First-principles data

Formula & Symmetry & Case & Method & Remark & Result \\
\hline
HfB$_{2}$ & P6/mmm & AlB$_{2}$-type phase, under pure shear stress on (10$\bar{1}$0) along [$\bar{1}$2$\bar{1}$0] & PBEsol & not checked against measurements & engineering shear strain γ$_{m}$ corresponding to the stress maximum 22.8 % \\
bare TiN(100) & - & surface Ti atom (bonded to 5 N, and to Co and C of the adsorbate; 0.3 Å above the adsorbate-free surface's top heavy atom) beside the adsorbed product of the step CoCp(CO)2 → Co(C5H5)(CO)* + CO*, coverage 0.86 per nm² & PBEsol ΔSCF on r²SCAN+rVV10 geometries & its lab check passed, but had no case like this; the product may have lower forms & binding energy offset of the titanium 2p3/2 photoemission peak from the substrate's own peak 0.29 eV \\
SrF$_{2}$ (111) surface & - & reaction Sr(NMe2)* + F* + Ga(NMe2)3(g) → Sr(NMe2)2* + GaF(NMe2)2(g) at a top Sr atom (originally bonded to 7 F), A = 1.29 nm² per surface cell & r²SCAN+rVV10 & not checked against measurements & reaction energy of ligand uptake 1.46 eV \\
Si(111) fully capped with H on top Si sites, 5.2 nm⁻² of which have been exchanged for Cl & - & one impact of a neutral 50 eV Ar atom, normally incident, aimed 1.16 Å from Cl at height 2.0 Å and 1.16 Å from Si at depth 0.1 Å, substrate temperature 0 K, depths relative to the highest substrate atom, negative above it & r²SCAN molecular dynamics & one trajectory, not a mean & projectile kinetic energy at 23.3 fs 30.41 eV; projectile kinetic energy at 28.7 fs 30.95 eV; projectile kinetic energy at 77.5 fs 3.12 eV; projectile kinetic energy at 195.4 fs 2.68 eV; projectile kinetic energy at 332.3 fs 2.36 eV; projectile kinetic energy at 443.6 fs 2.33 eV \\
antipolar orthorhombic (Pbca) HfO2 with Y on 12.5% of the cation sites and compensating vacancies on 3.12% of the O sites, with the dopants clustered on neighbouring sites & - & stress-free, Hf28Y4O62 cell & r²SCAN+rVV10 & not checked against measurements & total energy relative to the ferroelectric orthorhombic phase (Pca21) -19.1 meV per formula unit \\
SrTiO$_{3}$ in the perovskite structure with 1 Ba and 1 Zr substituting for Sr and Ti, respectively, per 8 f.u. & - & one quasi-random realization, no residual stress & HSE06 on r²SCAN+rVV10 geometries & not checked against measurements & total energy minus the combined energy of 0.875 SrTiO$_{3}$ and 0.125 BaZrO$_{3}$, each in the perovskite structure 78.3 meV per formula unit \\
GaAs & F$\bar{4}$3m & Be interstitial at the Ga-core 90° Shockley partial dislocation, Burgers vector 1/6⟨112⟩, line along ⟨110⟩, glide plane (111), core structure: glide set, with the double-period reconstruction, one defect per 16.0 Å of line & r2SCAN & this method missed its lab check in Si; includes the potential of a charged line, which depends on the cell & dislocation binding energy for a Fermi level 0.21 eV above the valence band maximum, positive if attractive 1.44 eV; dislocation binding energy for a Fermi level 0.82 eV above the valence band maximum, positive if attractive 1.29 eV \\
hexagonal wurtzite Al$_{0.67}$Sc$_{0.33}$N(0001) slab between the Ti-terminated (111) surfaces of two TiN electrodes shorted together & - & 8 cation planes thick, ordered alloy with zigzag chains of the rarer cation, rock-salt TiN strained to fit the film, abrupt single-domain model, with 1/3 N removed and 1/3 O added for each outermost cation at its top interface, polarized away from the top interface & TASK on r²SCAN+rVV10 geometries & the same calculation in HSE06 missed its lab check; the electrode is strained by up to 5.6% & Φ$_{n}$ (P pointing away from the interface) 0.65 eV; electron SBH at the interface on the head side of the polarization vector 2.14 eV; φ$_{Bp}$ at the interface where P points from the electrode into the film 3.43 eV; E$_{F}$ − E$_{V}$ at the interface that the polarisation points towards 1.93 eV \\
zinc-blende SiGe & F$\bar{4}$3m & Re$_\text{Si}$, an ordered alloy, charge 0, spin 1/2, about D2d symmetry, nucleus: Si with 4 Ge at 2.40 Å, 7.86 Å from the atom with the most spin, mean of 8 alike & HSE06 & the isotropic part lacks core polarization & A$_{iso}$(²⁹Si) -1.07 MHz; anisotropic ²⁹Si hyperfine constant b (A∥ = a + 2b) -0.14 MHz \\
polar Pca2₁ Hf$_{0.5}$Zr$_{0.5}$O$_{2}$ containing Gd on 12.5% of cation sites together with compensating O-site vacancies on 3.12% of O sites & - & ε = +2% (biaxial), (111) film, Hf$_{14}$Zr$_{14}$Gd$_{4}$O$_{62}$ SQS supercell, uniform P reversal, oxygen moving across the cation planes via a Pbcm structure & r2SCAN & the same calculation in r2SCAN+rVV10 missed its lab check; the polar phase is strongly distorted; real films switch at far lower fields & forward-switching intrinsic E$_{c}$, from the steepest gradient of the energy–polarization path 21.4 MV/cm; intrinsic coercive field from the maximum slope of the switching path, backward 30.3 MV/cm \\
an As vacancy near the interface of Al2O3 on Ga-terminated GaAs(001) & - & 4.7 Å into the GaAs from interface 1, the upper cation-terminated (001) face of GaAs against Al2O3, at a site bonded to 4 Ga & HSE06 & one site in one model; this method missed its lab check & effective correlation energy U_eff at charge state +1 0.98 eV; effective correlation energy U_eff at charge state 0 -0.05 eV \\
amorphous indium-zinc oxide (5:1 In:Zn) & - & In atom (bonded to 6 O; to 5 O without the defect; 3.71 Å from the defect) at an O vacancy with one H 3.4 Å away (charge -1; as H on metal; the missing O was bonded to 3 In and 1 Zn; the metals nearest to the vacant site are In at 1.7 Å, In at 2.0 Å, In at 2.4 Å, In at 2.5 Å and Zn at 3.7 Å) & r2SCAN & not checked against measurements; a learned potential made the glass; the structure isn't a minimum in HSE06; it may ionize in a larger cell; metals trap two of the electrons, and in HSE06 such forms are almost never as stable as charge +1; without the cell's charged background, about 0.2 eV higher per unit of positive charge; with the core hole its sign may differ & In 1s XPS binding energy shift (initial-state approximation) referenced to the mean of all In sites in the defect-free film -0.43 eV; initial-state In 1s core-level shift (CLS) from the same atom's binding energy in the pristine structure -0.20 eV \\
a parallel bilayer of GaS sliding from AbbA BccB to AbbA CaaC stacking & - & sites lettered from the bottom, anions in capitals & optB86b-vdW & not checked against measurements & interlayer shear strength 294 MPa \\
CoSi$_{2}$ & Fm$\bar{3}$m & Sb$_\text{Si}$ & RPBE on r²SCAN geometries & not checked against measurements & solution energy of Sb relative to bulk Sb and bulk Si 1.67 eV \\
oxidative reaction between the HO$_{2}$⁻ ion and the Si–H bond of Si(SiH$_{3}$)F$_{2}$–H (a molecular model of silicon) in aqueous medium & - & +3 explicit H₂O, c(etchant) = 1 mol/L, stepwise oxidation, alternative to the most favorable path found & DLPNO-CCSD(T)/CBS//B3LYP-D4 plus ωB97M-V/SMD solvation & this method missed its lab check; rough, as a constrained structure stands in for a saddle & free energy of activation ΔG$_{act}$ (25 °C, max. rise from reactants or any prior minimum) 81.7 kJ/mol \\
TiSi$_{2}$ & Cmcm & free-standing (001) slab, 1.07 nm thick,, at 300 K, for charge transport in the [1$\bar{1}$0] direction in a slab of 6 atomic planes & RPBE on rescaled r²SCAN geometries & not checked against measurements & ballistic conductance per unit width at E − E$_{F}$ = -0.2 eV 5.70 G₀/nm; ballistic conductance per unit width at E − E$_{F}$ = -0.1 eV 4.71 G₀/nm; ballistic conductance per unit width at E − E$_{F}$ = +0.1 eV 3.27 G₀/nm; ballistic conductance per unit width at E − E$_{F}$ = +0.2 eV 3.31 G₀/nm \\
the reaction Si3H8* → SiH3SiHSiH3* + H* on Ni/Si-terminated NiSi(111) precovered with 1.9 acac per nm² & - & 1.54 nm² cell, acac: acetylacetonate & optB88-vdW//rev-vdW-DF2 & the same calculation in rev-vdW-DF2 missed its lab check on clean surfaces' barriers; any barrier to entering the layer is left out & apparent activation barrier, referenced to the gas-phase reactant -0.62 eV \\
monoclinic HfO$_{2}$ & P2$_{1}$/c & Ca$_\text{Hf}$-W$_\text{Hf}$, charge -1, spin 1/2, about C1 symmetry, nucleus: Hf with 7 O at 2.03 to 2.33 Å, 3.4 Å from the atom with the most spin & r²SCAN on HSE06 geometries & - & N↑ − N↓ in the atom's Voronoi cell 0.010 electrons \\
amorphous Ga-Zn oxide (Ga:Zn = 1:1) & - & Zn atom (neighbours O at 1.95, 2.00 and 2.00 Å; H at 1.73 Å; nearest metal Ga at 2.93 Å; 1.73 Å from the defect) at an O vacancy holding one H (charge +1; as H on metal; the missing O was bonded to 1 Ga and 3 Zn; nearest metals Zn at 1.7 Å, Zn at 2.0 Å, Ga at 2.1 Å, Zn at 2.9 Å and Ga at 3.4 Å) & LAK on r²SCAN geometries & such values missed their lab check; a learned potential made the glass & nuclear quadrupole coupling constant C_Q of ⁶⁷Zn 25.0 MHz; asymmetry η$_{Q}$ of the quadrupole coupling tensor 0.44 \\
TiC & Fm$\bar{3}$m & I$_\text{i}$, most stable configuration, I on the site of a displaced C atom, 6 Ti and 13 C neighboring I, host C left off lattice positions, relative to I2 gas & RPBE on rescaled r²SCAN geometries & not checked against measurements; the small cell strains the interstitial, raising its energy & E$_{sol}$ (no ZPE) 9.41 eV; zero-point-corrected dissolution energy (zero-point term from r²SCAN) 9.45 eV \\
amorphous In-Ga-Zn-O (In:Ga:Zn = 4:1:1) & - & Zn atom (bonded to 4 O and 1 H; to 4 O without the defect; 1.96 Å from the defect) at interstitial H (charge -1; as H on metal; nearest metals In at 1.8 Å, Zn at 2.0 Å, In at 2.6 Å, Ga at 3.0 Å and Ga at 3.2 Å) & HSE06 on r²SCAN geometries & such values missed their lab check; a learned potential made the glass; usually not the lowest form at this charge & nuclear quadrupole coupling constant C_Q of ⁶⁷Zn 22.5 MHz \\
Hf & P6$_{3}$/mmc & Sb$_\text{Hf}$ & r2SCAN & - & μ(Sb) 0 Bohr magnetons; Ω$_{rel}$ -2.8 Å³; shortest antimony-hafnium distance 3.12 Å \\
alpha-Al2O3 & R-3c & vanadium (V, which isn't a vacancy) on Al's site, net spin 2 μB at charge 0 and 3 μB at charge -1 & HSE06 & - & (−/0) level relative to the valence band maximum 5.09 eV; (−/0) level's depth below the conduction band minimum 3.03 eV \\
Ti3SiC2 & P63/mmc & Pd on Si's site & optB86b-vdW on r²SCAN geometries & not checked against measurements & solution energy of Pd relative to bulk Pd and bulk Si 0.63 eV \\